With r2SCAN+D3(BJ), we obtain for monoclinic RuO4 (ruthenium tetroxide) in No. 15 (ε_biax = -0.75% in the (100) plane) a longest distance from Ru to its first shell of neighbours of 1.689 Å and a strain normal to the (100) plane of 0.437 %.
With PBEsol, we obtain for orthorhombic RuSe2 (ruthenium diselenide) in No. 58 (uniaxial [010] strain of -1.6%) a longest distance from Ru to its first shell of neighbours of 2.454 Å and a mean transverse strain of 0.342 %.
Calculations on RuOS in Pmn21 (-0.8% biaxial strain in the (001) plane) with PBEsol yield a longest distance from Ru to its first shell of neighbours of 2.270 Å and a strain normal to the (001) plane of 0.729 %.
Calculations on monoclinic RhRu in No. 12 (ε_biax = -1.6% in the (100) plane) with PBE yield a longest distance from Ru to its first shell of neighbours of 2.705 Å and a strain normal to the (100) plane of 0.759 %.
With PBE, we obtain for LaYRu4Sb4 in C2/m (+0.75% uniaxial strain along [001]) a longest distance from Ru to its first shell of neighbours of 2.599 Å and a mean transverse strain of -0.263 %.
With PBE, we obtain for orthorhombic Al2CuRu in No. 67 a longest distance from Ru to its first shell of neighbours of 3.192 Å.
With PBE, we obtain for monoclinic NiRuGe2 in No. 4 (ε_biax = +3% in the (010) plane) a longest distance from Ru to its first shell of neighbours of 3.041 Å and a strain normal to the (010) plane of -2.775 %.
With PBE+D3(BJ), we obtain for orthorhombic ordered RuBr1.5I1.5 in No. 38 (ε_biax = +2.4% in the (100) plane) a longest distance from Ru to its first shell of neighbours of 2.975 Å and a strain normal to the (100) plane of -0.500 %.
With r2SCAN, we obtain for orthorhombic ruthenium diboride (uniaxial [001] strain of -1%) a longest distance from Ru to its first shell of neighbours of 2.252 Å and a mean transverse strain of 0.212 %.
With PBE, we obtain for orthorhombic Co7Ru in No. 38 (uniaxial [010] strain of -1%) a longest distance from Ru to its first shell of neighbours of 2.572 Å and a mean transverse strain of 0.221 %.
Calculations on RuAg in Cmmm (at 6 GPa) with PBEsol yield a longest distance from Ru to its first shell of neighbours of 2.740 Å and a change in volume of -2.849 %.
With PBEsol, we obtain for monoclinic Fe6Ru in No. 12 (uniaxial [010] strain of -1.5%) a longest distance from Ru to its first shell of neighbours of 2.916 Å and a mean transverse strain of 0.459 %.
Calculations on BaSrRu2O6 in Imm2 (+1.6% biaxial strain in the (001) plane) with PBE yield a longest distance from Ru to its first shell of neighbours of 2.052 Å and a strain normal to the (001) plane of -1.305 %.
With PBE, we obtain for Ru2CuAl6 in C2/m (at 2.5 GPa) a longest distance from Ru to its first shell of neighbours of 3.207 Å and a change in volume of -1.712 %.
Calculations on marcasite-type ruthenium diarsenide in No. 58 with PBE yield a longest distance from Ru to its first shell of neighbours of 2.496 Å.
With PBEsol, we obtain for monoclinic Co2Rh3Ru in No. 12 (ε_biax = -1.2% in the (001) plane) a longest distance from Ru to its first shell of neighbours of 2.599 Å and a strain normal to the (001) plane of 0.535 %.
With r2SCAN, we obtain for orthorhombic ordered Sr0.5Ca0.5RuO3 in No. 44 a longest distance from Ru to its first shell of neighbours of 2.002 Å.
Calculations on orthorhombic PtRu3 in No. 44 with r2SCAN yield a longest distance from Ru to its first shell of neighbours of 2.738 Å.
With PBEsol, we obtain for Mo2Ru3Ag3 in Amm2 a longest distance from Ru to its first shell of neighbours of 3.117 Å.
Calculations on Zr4RuPt3Si4 in Pm (+2% uniaxial strain along [010]) with PBE yield a longest distance from Ru to its first shell of neighbours of 2.483 Å and a mean transverse strain of -0.613 %.
With PBEsol, we obtain for orthorhombic Al12CuRu in No. 38 (at 5 GPa) a longest distance from Ru to its first shell of neighbours of 2.612 Å and a change in volume of -4.417 %.
With r2SCAN, we obtain for orthorhombic Ru2Si in No. 62 (ε_biax = -1% in the (100) plane) a longest distance from Ru to its first shell of neighbours of 2.880 Å and a strain normal to the (100) plane of 1.097 %.
Calculations on orthorhombic RuB4 (ruthenium tetraboride) in No. 58 (at 6 GPa) with PBE yield a longest distance from Ru to its first shell of neighbours of 2.342 Å and a change in volume of -2.235 %.
Calculations on orthorhombic Co2RuV3Si3 in No. 44 with PBEsol yield a longest distance from Ru to its first shell of neighbours of 2.501 Å.